| compound | space group | case | functional | remark | result |
|---|---|---|---|---|---|
| fcc silver (0 0 1) surface | - | 4.1 Å thin film | PBEsol | - | mean nearest-neighbor separation 2.812 angstrom; film thickness t from the outermost nuclear positions 1.949 angstrom; minimum atomic pair distance r_min 2.812 angstrom |
| SrCaCu2Sb2 | P-3m1 | (11-20) surface, 9.0 Å film | PBE | - | mean nearest-neighbor separation 2.788 angstrom; film thickness t from the outermost nuclear positions 6.987 angstrom; minimum atomic pair distance r_min 2.610 angstrom |
| NaScZn4N4 | P2/m | (100) surface, 11.5 Å film | PBEsol | - | mean nearest-neighbor separation 2.043 angstrom; film thickness t from the outermost nuclear positions 10.10 angstrom; minimum atomic pair distance r_min 1.940 angstrom |
| Ru2Co3Si5 (ruthenium cobalt silicide) | P4/mmm | (1 1 0) surface, 8.1 Å thin film | PBEsol | - | mean nearest-neighbor separation 2.342 angstrom; film thickness t from the outermost nuclear positions 6.226 angstrom; minimum atomic pair distance r_min 2.244 angstrom |
| ordered LiTa0.5Nb0.5N2 (0 1 0) surface | C2/m | 6.1 Å thin film | LDA | - | mean nearest-neighbor separation 1.948 angstrom; film thickness t from the outermost nuclear positions 4.565 angstrom; minimum atomic pair distance r_min 1.904 angstrom |
| GeSb2SeTe3 | R3m | ultrathin sheet, 1 layer thick | rev-vdW-DF2 | - | mean nearest-neighbor separation 2.947 angstrom; separation of the outermost nuclei along the surface normal 10.87 angstrom; lattice parameter along the a axis 4.180 angstrom |
| FeBi2Se4 (iron bismuth selenide) | R-3m | ultrathin sheet, number of layers: 2 | rev-vdW-DF2 | - | mean nearest-neighbor separation 2.768 angstrom; separation of the outermost nuclei along the surface normal 22.85 angstrom; mean interlayer distance 12.81 angstrom |
| MnWSi2 (manganese tungsten silicide) | Amm2 | (0 1 0) surface, 6.0 Å thin film | PBEsol | doubtful | mean nearest-neighbor separation 2.351 angstrom; film thickness t from the outermost nuclear positions 4.744 angstrom; minimum atomic pair distance r_min 2.304 angstrom |
| SnO2 (tin dioxide) | - | (110)-oriented slab, approx. thickness 7 Å, Zr instead of the outermost Sn | PBE | - | mean nearest-neighbor separation 2.011 angstrom; separation of the outermost nuclei along the surface normal 5.979 angstrom; substituent–host NN distance in the slab 1.966 angstrom |
| CoFe | P21/m | (010) surface, 10.0 Å film | PBE | - | mean nearest-neighbor separation 2.403 angstrom; film thickness t from the outermost nuclear positions 8.013 angstrom; minimum atomic pair distance r_min 2.373 angstrom |
| trigonal tellurium (0001) surface | - | 11.9 Å thin film | PBEsol | - | mean nearest-neighbor separation 3.049 angstrom; film thickness t from the outermost nuclear positions 9.500 angstrom; minimum atomic pair distance r_min 3.047 angstrom |
| Mg2Cd2HgS5 | R3m | (11-20) surface, 4.1 Å film | PBEsol | - | mean nearest-neighbor separation 2.408 angstrom; film thickness t from the outermost nuclear positions 2.575 angstrom; minimum atomic pair distance r_min 2.365 angstrom |
| In3P2As (0 1 0) surface | Imm2 | 19.2 Å thin film | PBE | - | mean nearest-neighbor separation 2.581 angstrom; film thickness t from the outermost nuclear positions 17.52 angstrom; minimum atomic pair distance r_min 2.546 angstrom |
| hexagonal molybdenum phosphide (11-20) surface | - | 8.0 Å thin film | PBEsol | - | mean nearest-neighbor separation 2.397 angstrom; film thickness t from the outermost nuclear positions 6.642 angstrom; minimum atomic pair distance r_min 2.366 angstrom |
| ordered Ta0.5Nb0.5As0.5P0.5 (0 1 0) surface | Imm2 | 8.5 Å thin film | r²SCAN | - | mean nearest-neighbor separation 2.520 angstrom; film thickness t from the outermost nuclear positions 6.984 angstrom; minimum atomic pair distance r_min 2.463 angstrom |
| ZnSnN2 (zinc tin nitride) | P-6m2 | (11-20) surface, 3.7 Å thin film | PBE | - | mean nearest-neighbor separation 2.036 angstrom; film thickness t from the outermost nuclear positions 2.024 angstrom; minimum atomic pair distance r_min 1.996 angstrom |